The (11-20) facet of Ti4InBiN2 (titanium indium bismuth nitride) (No. 187) (film thickness 8.0 Å) was studied in r²SCAN, where its mean nearest-neighbour distance equals 2.252 Å, its height difference between the highest and lowest nuclei in the film equals 7.798 Å and its smallest interatomic separation equals 1.976 Å. Neutral antisite P on the Ga sublattice (site 4 of 4) in InGa4P4As (No. 160) (pure-element reservoirs, 30-atom supercell) was studied in AM05 (remark: doubtful: it includes the strain energy of another functional's geometry), where its formation energy equals 2.62 eV. LuScGe2 (lutetium scandium germanide) (No. 6) was studied in HSE06, where its density of states within about 0.4 eV of the Fermi energy equals 0.374 states/eV per atom, its G_VRH equals 62.65 GPa, its E_VRH equals 153.6 GPa, its Poisson's ratio (Hill) equals 0.226, its polycrystalline longitudinal elastic wave velocity v_l equals 4.852 km s⁻¹ and its v_t (polycrystal) equals 2.887 km s⁻¹. rutile-type NiF2 was studied in HSE06, where its theoretical width of the largest electronic gap close to E_F equals 5.978 eV, its theoretical ε(lowest unoccupied) − ε(highest occupied) equals 5.978 eV and its maximum atom-resolved spin moment equals 1.793 μB. In experiments on NiF2 (P42/mnm), the band gap is 9.0 eV and the ordered moment is 2 μB (tetragonal, for Ni, 23 K). A neutral vacancy on the O sublattice (4-fold site) in CdSnWO6 (cadmium tin tungsten oxide) (No. 102) (supercell size: 36 atoms) was studied in optPBE-vdW, where its theoretical width of the largest electronic gap close to E_F equals 1.464 eV and its theoretical ε(lowest unoccupied) − ε(highest occupied) equals 1.464 eV. The (110) surface of La2I5 (P21/m) (7.7 Å film) was studied in SOGGA, where its EA equals 3.85 eV. Within EAM (force field), intermetallic Mo2PtPd6 (No. 12) (remark: without LO-TO splitting) is found to have a highest optical phonon frequency at Γ of 191 cm⁻¹. Within PET-OMat-S (machine-learned potential), intermetallic UPdIn (10-10) (No. 189) (film thickness 6.2 Å) is found to have a surface formation energy of 1.17 J m-2. La3Mo2WN6 (lanthanum molybdenum tungsten nitride) (No. 12) was studied in PET-OMAD-S (machine-learned potential), where its G_VRH equals 72.17 GPa, its E_VRH equals 182.2 GPa, its frequency of the highest optical mode at Γ in the computed cell equals 731.2 cm⁻¹, its ΔE_mix vs. P4/mmm LaMoN2 and P4/mmm LaWN2 equals -1.959 meV per atom, its Poisson's ratio (Hill) equals 0.262 and its polycrystalline longitudinal elastic wave velocity v_l equals 5.131 km s⁻¹. Within HSE03, intermetallic Cr4Al (110) (No. 87) (film thickness 18.1 Å) is found to have a density of states within about 0.2 eV of the Fermi energy of 0.442 states/eV per atom. Within vdW-DF-cx, intermetallic Ir5Pt (010) (No. 65) (film thickness 5.8 Å) is found to have a density of states within about 0.2 eV of the Fermi energy of 1.331 states/eV per atom. The (010) surface of In4PAs3 (Cm) (6.4 Å film) was studied in PBEsol, where its IP equals 4.99 eV. Within LDA, the (100) facet of TiCo2NiSi2 (titanium cobalt nickel silicide) (No. 31) (film thickness 5.4 Å) is found to have a theoretical band gap E_g of 0.00 eV. Within PBEsol, a Cu atom occupying a Zn lattice site in BaYZn2Ge2 (barium yttrium zinc germanide) (No. 194) (1-in-12 replacement) (remark: doubtful: the cells may be in different spin or electronic states, so their differences needn't come from the stated change) is found to have a density of states within about 0.4 eV of the Fermi energy of 0.510 states/eV per atom, a spin polarization near E_F of 6.78 %, a net μ_spin per cell of 1.656 μB and a maximum atom-resolved spin moment of 0.065 μB. The (110) surface of CoPd2Al3 (P4/mmm) (8.2 Å film) was studied in N12, where its work function equals 4.60 eV. H4NI phase III was studied in rev-vdW-DF2, where its G_VRH equals 8.13 GPa, its E_VRH equals 20.04 GPa, its C11 equals 24.10 GPa, its C12 equals 12.43 GPa, its C13 equals 4.64 GPa and its C33 equals 21.99 GPa.